Compound	Space group	System	Theory	Result
Li4Mn3Fe(BO3)4	No. 1	-	HSE06, on the structure from r2SCAN+U	electronic permittivity 3.00
Cu2ZnSiTeS3	Cm	temperature: 300, mass of: Si, mass: 72.6	Boltzmann equation in r2SCAN, with Si's mass set to 72.6	mean lattice thermal conductivity at 300 K by the Boltzmann equation in r2SCAN, with one element's mass changed 6.10 W/(m K); lattice thermal conductivity in its best direction at 300 K by the Boltzmann equation in r2SCAN, with one element's mass changed 7.15 W/(m K); lattice thermal conductivity in its worst direction at 300 K by the Boltzmann equation in r2SCAN, with one element's mass changed 5.36 W/(m K); ratio of the best direction's lattice thermal conductivity to the worst's at 300 K by the Boltzmann equation in r2SCAN, with one element's mass changed 1.33; mean lattice thermal conductivity with one isotope of each element at 300 K by the Boltzmann equation in r2SCAN, with one element's mass changed 6.18 W/(m K); mean width of the phonons, as a share of their frequency, at 300 K by the Boltzmann equation in r2SCAN, with one element's mass changed 2.85 %